C₄H₈N₁₀S₈ [P1̄] / r2SCAN+D3(BJ) (remark: doubtful) / hole mass (harmonic mean over directions) 2.370 m_e
Mg₄O₈SnTi [P1̄] / DFT (r2SCAN) (remark: doubtful) / hole mass (harmonic mean over directions) 2.206 m_e
C₂₂H₁₀Cl₄N₂ [P1̄] / SOGGA (remark: doubtful) / hole mass (harmonic mean over directions) 2.942 m_e
Na3PS4 [Pmn21] / DFT (r2SCAN) (remark: doubtful) / hole mass (harmonic mean over directions) 3.005 m_e
CaLa2HfO6 [P-6m2] / rSCAN (remark: doubtful) / hole mass (harmonic mean over directions) 4.898 m_e
BaCu₂S₄Ti [I222], at 1.5 GPa / DFT (PBEsol) / hole mass (harmonic mean over directions) 0.336 m_e
yttrium disilicate (Y₂Si₂O₇) [Fd3̄m] / SCAN / hole mass (harmonic mean over directions) 1.485 m_e
Rb₂S₄Sn₂Sr [C2/m], +1% biaxial strain in the (001) plane / WC (remark: doubtful) / hole mass (harmonic mean over directions) 0.586 m_e
C₂₈H₃₀O₂S₂ [P1̄], at 1.5 GPa / vdW-DF2 / hole mass (harmonic mean over directions) 1.846 m_e
Ag₂HgSeSiTe₃ [Cm] / DFT (LDA) (remark: doubtful: the gap is so narrow that the bands may be inverted) / hole mass (harmonic mean over directions) 0.873 m_e
hexachlorobenzene (C₆Cl₆) [P2₁/c] / r2SCAN+D4 (remark: doubtful) / hole mass (harmonic mean over directions) 1.906 m_e
Mg₄SSe₂Te [R3m] / AK13 / hole mass (harmonic mean over directions) 0.682 m_e
CCsFO₃Sr [P6̄m2] / hybrid DFT (HSE06) (remark: doubtful) / hole mass (harmonic mean over directions) 2.172 m_e
Mg3TeSe2 [Immm] / WC / hole mass (harmonic mean over directions) 0.463 m_e
C₁₈H₁₀S₄ [P1̄], at 4 GPa / r2SCAN+D3(BJ) (remark: doubtful) / hole mass (harmonic mean over directions) 0.807 m_e
CdHgZn3Se5 [Imm2], +3% biaxial strain in the (001) plane, other dimensions held / DFT (r2SCAN) / hole mass (harmonic mean over directions) 0.201 m_e / energy relative to the unstrained cell 15.82 meV/atom / mean in-plane stress, positive in tension 3.310 GPa
As₄Ir₄SeTe₃ [R3] / DFT (PBEsol) / hole mass (harmonic mean over directions) 0.339 m_e
magnesium gallate (MgGa₂O₄) [Cmce] / LAK (remark: doubtful) / hole mass (harmonic mean over directions) 1.879 m_e
NbO₈Sc₂V [I4̄m2] / DFT (r2SCAN) / hole mass (harmonic mean over directions) 3.289 m_e
Br₃KYb [Pm3̄m], +1.5% biaxial strain in the (111) plane, other dimensions held / GAM (remark: doubtful) / hole mass (harmonic mean over directions) 1.530 m_e
weberite-type La₃NbO₇ [Pnma], +2.4% biaxial strain in the (100) plane / DFT (r2SCAN) / hole mass (harmonic mean over directions) 2.852 m_e / energy relative to the unstrained cell 10.76 meV/atom / mean in-plane stress, positive in tension 4.666 GPa
YNaPb2S4 [P2/m] / DFT (r2SCAN) / hole mass (harmonic mean over directions) 0.421 m_e
As₂Ga₃In₂P₃ [Imm2] / DFT (r2SCAN) / hole mass (harmonic mean over directions) 0.162 m_e
FePb2C6N6 [P-3] / mBEEF (remark: doubtful) / hole mass (harmonic mean over directions) 4.484 m_e